DFT results

crystal; system; method; remark; bond strength (BDE, 0 K) [eV]
gas-phase dissociation MeNH2 → CH2NH2 + H; parent molecule: methylamine; B2GP-PLYP-D3(BJ)//ωB97X-D3(BJ); not checked against measurements; 3.83
Ni + CO dissociation channel of the isolated Ni(CO) molecule; -; PBE0-D3(BJ)//ωB97X-D3(BJ); "not checked against measurements; the double hybrid and the other functionals disagree"; 1.39
gas-phase dissociation dmap → (CH3)2NCH2C(O)CH3 + H; parent molecule: 1-dimethylamino-2-propoxyl radical; B2GP-PLYP-D3(BJ)//ωB97X-D3(BJ); not checked against measurements; 0.46
dissociation of gaseous Si(NCO)3 into Si(NCO)2 and NCO; -; CCSD(T)//ωB97X-D3(BJ); not checked against measurements; 3.24
gas-phase dissociation GaF3(NHMe2) → GaF2(NHMe2) + F; -; PBE0-D3(BJ)//ωB97X-D3(BJ); not checked against measurements; 5.52
gas-phase CoClBr fragmenting into CoCl and atomic bromine; -; CCSD(T)//ωB97X-D3(BJ); "not checked against measurements; spin-contaminated"; 3.84
gas-phase dissociation CF2=CFCH=CH2 → CH2CCFCF2 + H; parent molecule: 1,1,2-trifluoro-1,3-butadiene; B2GP-PLYP-D3(BJ)//ωB97X-D3(BJ); not checked against measurements; 4.46
gas-phase dissociation Mo(PMe3)2 → Mo(PMe3) + PMe3; -; B2GP-PLYP-D3(BJ)//ωB97X-D3(BJ); "not checked against measurements; a ground state's spin is unsure"; 1.23
the gas-phase dissociation CF3CF=CH2 → CF3CFCH + H; parent molecule: 2,3,3,3-tetrafluoropropene; ωB97M-V//ωB97X-D3(BJ); not checked against measurements; 4.95
the gas-phase dissociation Ga(C5Me5) → Ga + C5Me5; -; PBE0-D3(BJ)//ωB97X-D3(BJ); not checked against measurements; 3.29
gas-phase dissociation HfEt → Hf + C2H5; -; B2GP-PLYP-D3(BJ)//ωB97X-D3(BJ); "not checked against measurements; an atom's spin-orbit lowering may be too small"; 2.73
gas-phase dissociation Ir(OMe)3 → Ir(OMe)2 + OCH3; -; B2GP-PLYP-D3(BJ)//ωB97X-D3(BJ); "not checked against measurements; a ground state's spin is unsure"; 2.83
gas-phase SiHF2Cl fragmenting into SiHFCl and atomic fluorine; -; r2SCAN-D4//ωB97X-D3(BJ); not checked against measurements; 6.66
gas-phase MoOFCl fragmenting into MoOCl and atomic fluorine; -; ωB97M-V//ωB97X-D3(BJ); not checked against measurements; 5.64
gas-phase dissociation ZrF4(PMe3) → ZrF3(PMe3) + F; -; B2GP-PLYP-D3(BJ)//ωB97X-D3(BJ); not checked against measurements; 6.70
gas-phase RhHCl2 fragmenting into RhHCl and atomic chlorine; -; PBE0-D3(BJ)//ωB97X-D3(BJ); "not checked against measurements; a ground state's spin is unsure"; 3.04
gas-phase dissociation SnMe(OH)3 → SnMe(OH)2 + OH; -; r2SCAN-D4//ωB97X-D3(BJ); not checked against measurements; 3.73
gas-phase dissociation Ti(OtBu)2 → Ti(OtBu) + OtBu; -; r2SCAN-D4//ωB97X-D3(BJ); "not checked against measurements; a ground state's spin is unsure"; 5.21
the gas-phase dissociation Mo(NtBu)2Me2 → Mo(NtBu)2Me + CH3; -; ωB97M-V//ωB97X-D3(BJ); not checked against measurements; 2.94
the gas-phase dissociation AlHFCl → AlHF + Cl; -; PBE0-D3(BJ)//ωB97X-D3(BJ); not checked against measurements; 4.95
dissociation of gaseous CS into C and S atoms; -; B2GP-PLYP-D3(BJ)//ωB97X-D3(BJ); not checked against measurements; 7.17
the gas-phase dissociation Hf(NEt2) → Hf + NEt2; -; r2SCAN-D4//ωB97X-D3(BJ); "not checked against measurements; an atom's spin-orbit lowering may be too small"; 3.80
gas-phase dissociation nPrCOOH → CH2C(O)OH + C2H5; parent molecule: butyric acid; ωB97M-V//ωB97X-D3(BJ); not checked against measurements; 3.62
gas-phase dissociation MoCl(NMe2) → Mo(NMe2) + Cl; -; PBE0-D3(BJ)//ωB97X-D3(BJ); not checked against measurements; 4.56
homolytic Ru–allyl bond cleavage in gas-phase Ru(allyl); -; B2GP-PLYP-D3(BJ)//ωB97X-D3(BJ); "not checked against measurements; an atom's spin-orbit lowering may be too small"; 2.87
gas-phase GaI2 fragmenting into GaI and atomic iodine; -; ωB97M-V//ωB97X-D3(BJ); not checked against measurements; 0.93
dissociation of gaseous GaH(OH2) into GaH and H2O; -; CCSD(T)//ωB97X-D3(BJ); not checked against measurements; 0.23
the gas-phase dissociation BF2Cl → BFCl + F; -; CCSD(T)//ωB97X-D3(BJ); not checked against measurements; 7.23
gas-phase dissociation GaMe3(OMe2) → GaMe3 + Me2O; -; PBE0-D3(BJ)//ωB97X-D3(BJ); not checked against measurements; 0.47
the gas-phase dissociation MoCp2(NH2) → MoCp2 + NH2; -; r2SCAN-D4//ωB97X-D3(BJ); not checked against measurements; 2.30
gas-phase dissociation Sn(tBu)(NMe2)3 → Sn(tBu)(NMe2)2 + NMe2; -; PBE0-D3(BJ)//ωB97X-D3(BJ); not checked against measurements; 2.28
the gas-phase dissociation ScH(NHMe)2 → ScH(NHMe) + NHMe; -; B2GP-PLYP-D3(BJ)//ωB97X-D3(BJ); not checked against measurements; 4.13